alpha-GaN, Ir_Ga, charge 0, spin 1, about Cs symmetry, nucleus: Ga with 4 N at 1.91 to 1.95 Å, 3.25 Å from the atom with the most spin, mean of 2 alike | hybrid DFT (HSE06) (remark: the isotropic part lacks core polarization) | ⁶⁹Ga principal hyperfine coupling constant (smallest in magnitude) 13.5 MHz | ⁶⁹Ga A-tensor eigenvalue of intermediate magnitude 15.8 MHz | largest-magnitude principal value of the ⁶⁹Ga hyperfine tensor 19.1 MHz
β-Ga₂O₃ (space group C2/m, no. 12), Ta_Ga, charge +1, spin 1/2, on the Ga site with 6 O at a mean 2.00 Å, about Cs symmetry, nucleus: Ga with 4 O at 1.82 to 1.90 Å, 3.38 Å from the atom with the most spin | hybrid DFT (HSE06) (remark: sensitive to the k-mesh; the isotropic part lacks core polarization) | ⁶⁹Ga principal hyperfine coupling constant (smallest in magnitude) 10.7 MHz | ⁶⁹Ga A-tensor eigenvalue of intermediate magnitude 10.8 MHz | largest-magnitude principal value of the ⁶⁹Ga hyperfine tensor 12.6 MHz
α-Al₂O₃ (space group R-3c, no. 167), Ga_Al-Ga_Al pair, charge +1, spin 1/2, about C1 symmetry, nucleus: Ga with 5 O at 1.84 to 2.04 Å, part of the defect, 2.39 Å from the atom with the most spin | hybrid DFT (HSE06) (remark: the isotropic part lacks core polarization) | ⁶⁹Ga principal hyperfine coupling constant (smallest in magnitude) -54.1 MHz | ⁶⁹Ga A-tensor eigenvalue of intermediate magnitude -58.8 MHz | largest-magnitude principal value of the ⁶⁹Ga hyperfine tensor -59.4 MHz
cubic GaP, Ga_P, charge -1, spin 1/2, about Cs symmetry, nucleus: Ga with 1 Ga at 2.36 Å and 3 P at 2.36 to 2.40 Å, 2.36 Å from the atom with the most spin, mean of 2 alike | hybrid DFT (HSE06) (remark: the isotropic part lacks core polarization) | ⁶⁹Ga principal hyperfine coupling constant (smallest in magnitude) 55.9 MHz | ⁶⁹Ga A-tensor eigenvalue of intermediate magnitude 59.9 MHz | largest-magnitude principal value of the ⁶⁹Ga hyperfine tensor 89.4 MHz